Calculations on monolayer WS2 on HfN(100) with r2SCAN+rVV10 yield a work of separation without relaxation of 1.163 J/m2, a vertical separation dz at the interface of 2.831 Å, a contact work function of 2.268 eV and a sheet-induced vacuum level shift of 1.877 eV.

With r2SCAN with HSE06 band edges, we obtain for a trivanadium silicide contact to silicon(001), with segregated Zn (remark: this method failed its lab check) an n-type barrier height of 0.52 eV and a p-type barrier height of 0.60 eV.

Calculations on an orthorhombic yttrium monosilicide (010)/monoclinic boron carbide (010) stack with r2SCAN+rVV10 yield a shortest distance across the interface of 2.09 Å.

With r2SCAN+rVV10, we obtain for a fluorite-type praseodymium dihydride (111)/zircon-type zirconium silicate (100) stack a shortest distance across the interface of 1.96 Å and a dipole potential step across the interface of -0.32 eV.

Calculations on P-4m2 HgCdTe2(001) [zincblende (100)] on I4/mmm Ca4P2O(001) with r2SCAN+rVV10 with HSE06 band edges yield a band offset VBM(HgCdTe2) − VBM(Ca4P2O) of 0.49 eV and a band offset CBM(HgCdTe2) − CBM(Ca4P2O) of -1.12 eV.

With r2SCAN+rVV10, we obtain for titanium aluminide (101) on zirconia(−111) (baddeleyite type) (remark: this method failed a lab check: a work of adhesion's change between two substrates) an interfacial work of separation of 1.57 J/m2, an interfacial work of adhesion (bounded above by 2γ of the metal) of 1.57 J/m2 and a contact angle of 104 °.

Calculations on Fd-3m C(110) on P4/nmm LaCuOSe(101) with r2SCAN+rVV10 with HSE06 band edges yield a band offset VBM(C) − VBM(LaCuOSe) of -0.81 eV and a band offset CBM(C) − CBM(LaCuOSe) of 1.88 eV.

With r2SCAN+rVV10 with HSE06 band edges, we obtain for a bilayer with bismuth telluride on top of molybdenum disulfide (remark: this method failed a lab check: barrier for holes) a band offset VBM(MoS2) − VBM(Bi2Te3) of -0.556 eV.

Calculations on a tetragonal Sr2Nb5O9(001)/half-Heusler niobium iron antimonide (100) stack with r2SCAN+rVV10 yield a shortest distance across the interface of 1.85 Å and a dipole potential step across the interface of -0.36 eV.

With r2SCAN with HSE06 band edges, we obtain for a trimolybdenum silicide contact to InGaAs2(001) (remark: this method failed a lab check: a barrier's change between two contacts on one III–V crystal; this method failed a lab check: a barrier's change between two nitrides or other such compounds on Si or Ge) an n-type barrier height of -0.05 eV and a p-type barrier height of 0.56 eV.

Calculations on I-42d AgGaSe2(110) on I-42d CdSiAs2(110), fit 3 with DFT-HSE06 (remark: this method missed its lab check) yield a band offset VBM(AgGaSe2) − VBM(CdSiAs2) of -0.50 eV and a band offset CBM(AgGaSe2) − CBM(CdSiAs2) of -0.57 eV.

With r2SCAN+rVV10, we obtain for a cubic aluminum arsenide (111)A/tetragonal barium trisulfide (101) stack an interfacial work of separation of 1.05 J/m2, a shortest distance across the interface of 2.13 Å and a dipole potential step across the interface of 0.62 eV.

Calculations on an orthorhombic Si2CN4(100)/cubic iron(110) stack with r2SCAN+rVV10 (remark: an idealized interface; this method failed its lab check) yield an inverse interface capacitance 1/Ci (ions frozen) of -4.0 m²/F and an additional equivalent oxide thickness (EOT) with clamped ions of -1.4 Å.

Calculations on a cubic Mg3NF3(100)/rock-salt nickel oxide (100) stack with r2SCAN+rVV10 yield an interfacial work of separation of 2.37 J/m2, a shortest distance across the interface of 2.12 Å and a dipole potential step across the interface of 0.02 eV.

Calculations on a tetragonal Ba2HfS4(001)/antifluorite potassium telluride (111) stack with r2SCAN+rVV10 yield an interfacial work of separation of 0.39 J/m2, a shortest distance across the interface of 2.97 Å and a dipole potential step across the interface of 0.98 eV.

With r2SCAN+rVV10 with dielectric-dependent hybrid r2SCAN band edges, we obtain for a cubic cadmium telluride (110)/tetragonal CdZnTe2(100) [zincblende (110)] junction, coincidence cell 3 (remark: this method missed its lab check) a band offset VBM(CdTe) − VBM(CdZnTe2) of -0.17 eV and a band offset CBM(CdTe) − CBM(CdZnTe2) of -0.37 eV.

Calculations on a tetragonal magnesium fluoride (100)/rutile iridium oxide (100) stack with r2SCAN+rVV10 (remark: this method missed its lab check) yield a static εzz of the film (z along the normal) of 5.34.

Calculations on an orthorhombic zinc silicon nitride (010)/rhombohedral rhodium trifluoride (01-12) stack with r2SCAN+rVV10 yield an interfacial work of separation of 2.46 J/m2, a shortest distance across the interface of 1.71 Å and a dipole potential step across the interface of -1.34 eV.

Calculations on a monoclinic xenon tetrafluoride (10-2)/cubic gallium nitride (110) junction with r2SCAN+rVV10 with HSE06 band edges yield a band offset VBM(XeF4) − VBM(GaN) of -1.11 eV and a band offset CBM(XeF4) − CBM(GaN) of 0.54 eV.

With DFT-r2SCAN, we obtain for a ZrNi2Ga contact to aluminum phosphide (001) a specific interfacial energy of 0.70 J/m2.

With r2SCAN+rVV10, we obtain for P-3m1 PdTe2(0001) on P-1 HfZrO4(101) [baddeleyite (-101)] a shortest distance across the interface of 2.21 Å and a dipole potential step across the interface of 0.06 eV.

Calculations on substitutional Ge on the Si site at the C49-TiSi2(010)/Si(001) interface (incorporated dose: 1.69x10^14 at/cm2) with DFT-HSE06 (remark: an idealized interface; the same calculation in r2SCAN failed its lab check) yield an electron Schottky barrier height shift, doped minus undoped of 0.01 eV.

Calculations on a cubic aluminum phosphide (110)/cubic silicon(110) stack, coincidence cell 2 with r2SCAN+rVV10 yield an interfacial work of separation of 2.04 J/m2, a minimum film–substrate interatomic distance of 2.30 Å and a potential energy step across the interfacial dipole layer of -0.35 eV.

With HSE06+SOC, we obtain for In0.125Al0.875As0.0625Sb0.9375/Al0.0625Ga0.9375Sb on GaSb(001) a band offset CBM(Al0.0625Ga0.9375Sb) − CBM(In0.125Al0.875As0.0625Sb0.9375) of -0.403 eV, a band offset VBM(In0.125Al0.875As0.0625Sb0.9375) − VBM(Al0.0625Ga0.9375Sb) of -0.353 eV, a calculated band gap of In0.125Al0.875As0.0625Sb0.9375 of 1.396 eV and a calculated band gap of Al0.0625Ga0.9375Sb of 0.640 eV.